First-principles data

With r2SCAN molecular dynamics, we obtain for one impact of a neutral 25 eV Xe atom on amorphous SiO2 with 1.4 free OH per nm² (incident along the normal, on a line that passes 0.34 Å from O 0.6 Å below the top and 1.46 Å from Si 1.2 Å below the top, slab at 0 K, depths below the host's highest atom, negative above it) (remark: the total energy wasn't well conserved; one trajectory, not a mean; a learned potential made the glass) a substrate kinetic energy Ek at 1.3 fs of 0.00 eV, a substrate kinetic energy Ek at 11.8 fs of 0.01 eV, a substrate kinetic energy Ek at 22.3 fs of 0.07 eV, a substrate kinetic energy Ek at 34.3 fs of 1.66 eV, a substrate kinetic energy Ek at 37.3 fs of 2.67 eV and a substrate kinetic energy Ek at 47.8 fs of 4.98 eV.

Calculations on a surface S atom (bonded to 2 H and Zn; donating an H bond to Br, donating an H bond to S; level with the adsorbate-free surface's top heavy atom) beside reacted HBr (split into Br (on Zn) and H (on S)) on zinc-blende ZnS(110), with one H2S for each top Zn, a third of them split into SH and H (coverage 0.82 per nm²) with PBEsol ΔSCF on r2SCAN+rVV10 geometries (remark: its lab check passed, but had no case like this; the surface is metastable, as it has a lower form; other products may be lower) yield a S 2p3/2 core ionization energy (relative to the vacuum level of the surface with no adsorbate, calibrated using one experimental peak) of 168.27 eV and a S 2p3/2 relative binding energy (substrate line set to zero) of 1.80 eV.

With r2SCAN on HSE06 geometries, we obtain for a vacancy–nitrogen defect pair (V_B–N_B) in h-boron nitride (P63/mmc, hexagonal) (at the measured lattice, charge +1, spin 1, about C2v symmetry, nucleus: B with 3 N at 1.43 to 1.47 Å, 2.51 Å from the atom with the most spin, mean of 2 alike) an e²qQ/h for ¹¹B of 3.54 MHz and a spin density integrated over the atom's Voronoi cell of 0.021 electrons.

With r2SCAN+rVV10//rev-vdW-DF2, we obtain for F transfer to the surface (MoF6* → MoF5* + F*) on the Si-terminated Mo3Si(110) slab with a preadsorbed Mo layer of 17.7 atoms nm⁻² (1.35 nm² cell) (remark: the same calculation in rev-vdW-DF2 missed its lab check on clean surfaces' barriers; no saddle, as the path falls straight to the products) a barrier along the proposed path, relative to the gas-phase reactant of -6.47 eV.

Calculations on IrCl3 adsorbed on Ir(111) precovered with 7.8 CO per nm² (1.03 nm² cell) with r2SCAN+rVV10//rev-vdW-DF2 (remark: the same calculation in rev-vdW-DF2 missed its lab check on clean surfaces; the layer rearranges into a higher form than its reference, and a lower one may exist) yield an E_ads (negative if bound) of -3.80 eV.

With r2SCAN+rVV10, we obtain for the band of the twist of BH2 bonded to B and N (one mode per cell) at the reacting site after the step N-H* + B2H6 → N-B2H5* + H2 on (0001)-oriented β-Si3N4 with 6.0 NH2 and 6.0 NH surface species per nm² (1.5 nm² cell) (remark: the product may have lower forms) a relative weight of the specified vibration in the band of 74 %.

With r2SCAN with semicore states, we obtain for a Ga atom (bonded to 5 O at 1.85 to 2.10 Å) in amorphous multicomponent oxide with In, Ga and Zn cations in a mole ratio of 1:4:1 (defect-free, quenched sample 4) (remark: such values missed their lab check; a learned potential made the glass) a C_Q (e²qQ/h) of ⁷¹Ga of -19.2 MHz.

Calculations on polar orthorhombic Hf0.75Zr0.25O2 (space group 29) with cation-site Ba at 3.12% and compensating O vacancies on 1.56% of the O sublattice (stress-free, one quasi-random Hf23Zr8BaO63 cell, uniform polarization reversal through the tetragonal structure) with DFT (LDA) (remark: the same calculation in r2SCAN+rVV10 missed its lab check; real films switch at far lower fields) yield a forward-switching intrinsic Ec, from the steepest gradient of the energy–polarization path of 13.2 MV/cm and an ideal coercive field from the steepest point of the switching energy profile, backward of 7.3 MV/cm.